| compound | symmetry | case | functional | magnetic moment of the zinc atom in the minimum-energy configuration [Bohr magnetons] | relaxation volume in the lowest-energy state [Å3] | shortest Zn-Ru distance in the lowest-energy state [Å] | shortest Zn-Si distance in the lowest-energy state [Å] |
|---|---|---|---|---|---|---|---|
| RuSi | Pm-3m | interstitial Zn (Zn_i) diffusion | DFT (r2SCAN) | 0 | 25.0 | 2.61 | 2.66 |